Calculated properties

amorphous In-Ga-Zn oxide (In:Ga:Zn = 10:1:1), O atom (bonded to 3 In; 2.69 Å from the defect) at an O vacancy (charge 0; the missing O was bonded to 3 In; nearest metals In at 1.4 Å, In at 2.1 Å, In at 2.2 Å, In at 3.2 Å and In at 3.6 Å) by HSE06 on r2SCAN geometries (remark: such values missed their lab check; a learned potential made the glass) => C_Q(¹⁷O) 4.87 MHz